DFT results

## AgF2H [R-3m], (11-20) slab, 9.2-Å-thick slab
revTPSS results
electron affinity: 3.7 eV

## ScInS3, neutral v_Sc in a sheet, supercell size: 20 atoms
HSE06 results
remark: doubtful: the cell, or its vacuum, may be too small for this result
electron affinity: 5.2 eV

## InAl2As3 [Pmn2_1], (010) slab, 12.4-Å-thick slab
r²SCAN results
electron affinity: 3.9 eV

## In3AsSSe2 [Pmn2_1], (100) slab, 6.2-Å-thick slab
BEEF-vdW results
electron affinity: 4.7 eV

## KInH [R-3m], (11-20) slab, 5.1-Å-thick slab
HSE06 results
electron affinity: 2.0 eV

## IrSbS [Pca2_1], (010) slab, 18.1-Å-thick slab
HSE06 results
electron affinity: 4.4 eV

## m-LaNbO4, (110) slab, 9.8-Å-thick slab
PBEsol results
electron affinity: 1.4 eV

## SnZnSSe [R3m], freestanding sheet, number of layers: 2
LDA results
remark: doubtful
electron affinity: 4.3 eV

## KRuTeO6 [P312], (11-20) slab, 10.4-Å-thick slab
PBEsol results
remark: not the ground state; doubtful
electron affinity: 5.7 eV

## PaCl4 [I4_1/amd], (001) slab, 13.1-Å-thick slab
HSE06 results
electron affinity: 4.0 eV

## LaO3 [Cmcm], (001) slab, 4.2-Å-thick slab
r²SCAN results
electron affinity: 3.9 eV

## Hf3ZrS2Se6, neutral v_Hf (site 3 of 3) in a sheet, supercell size: 36 atoms
r²SCAN results
electron affinity: 4.9 eV